| Formula | System | Functional | Shortest C-Co distance [Å] | Shortest C-Si distance [Å] | Bader charge of the C solute [e] | Expansion normal to the boundary, relative to the clean one [Å] |
|---|---|---|---|---|---|---|
| C at the Si site of the Σ9 (221) symmetric tilt grain boundary about [1-10] in fluorite CoSi2 | areal solute density 2.36 atoms/nm² | r²SCAN | 1.96 | 2.01 | -1.54 | -0.16 |